WC gives a N atom occupying an O lattice site (NO) (next to 2 Ca and 2 Zn) in Zn$_{3}$CaO$_{4}$ (Amm2) (doped with 25% nitrogen) a net μ$_{spin}$ per cell of 1 μ_B and a largest atomic spin magnetic moment of 0.520 μ_B. LDA predicts that a Te atom occupying a Cl lattice site (TeCl) (site 4 of 4) in ZrHfCl$_{8}$ (P1) (substitution level 1/24) has a net μ$_{spin}$ per cell of 1 μ_B and a largest atomic spin magnetic moment of 0.347 μ_B. r2SCAN predicts that a neutral Mo vacancy defect (VMo) (site 2 of 3) in Mo$_{3}$WTe$_{8}$ (Pmm2) (24 atoms per supercell) (remark: doubtful: the moment doesn't fit the electron count, so bands are partly filled on this k-mesh) has a net μ$_{spin}$ per cell of 0.744 μ_B and a largest atomic spin magnetic moment of 0.240 μ_B. rSCAN gives a Pb atom occupying an In lattice site (PbIn) in Al$_{3}$InO$_{6}$ (R3) (substitution level 1/4) a net μ$_{spin}$ per cell of 1 μ_B and a largest atomic spin magnetic moment of 0.265 μ_B.